Computed values

Formula  Space group  Functional  Remark  Average electron effective mass [m0]
Ba4SbI5  C2/m  PBEsol  -  0.44
TlSO2F  P21/m  PBEsol  doubtful  1.66